DFT results

At the r2SCAN level, diffusion of the interstitial H along the Σ3 (112)[1-10] symmetric tilt grain boundary in rock-salt TiN (remark: not checked against measurements) shows a lowest activation energy for migration along the boundary minus that in the bulk of 1.05 eV.